Within r2SCAN, the (170) surface of MoGaB (space group Cmcm) is found to have a surface energy of 1.77 J/m2. Within r2SCAN, monoclinic Tl$_2$InCr$_2$HfSe$_8$ (space group C2/m) is found to have a volume of 27.3 Å³/atom. Within r2SCAN, interstitial H in NbAlB4 (space group P6/mmm) is found to have a change of the cell's net moment with one H atom added of 0.00 μB. Within r2SCAN, the (10-10) surface of RbBa2PBr2 (space group P63/mmc) is found to have a semilocal ionisation energy of 2.43 eV and a semilocal electron affinity of 0.69 eV. cubic ZnMo$_2$O$_4$ (space group Fd$\bar{3}$m) was studied in HSE06, where its largest atomic moment equals 1.58 μB and its magnetisation equals 0.00 T. Within r2SCAN, monoclinic K$_2$Os$_2$O$_9$ (space group C2/c) is found to have a density of 4.35 g/cm³, an energy above competing phases of 20 meV/atom and a cohesive energy of 4.62 eV/atom. Within r2SCAN, a (121) slab of orthorhombic Cu$_2$AuZn$_3$ (space group Immm) is found to have a work function of 4.54 eV. Within r2SCAN, rhombohedral Ta$_3$C (space group R$\bar{3}$m) is found to have a net moment of 0.00 μB/atom.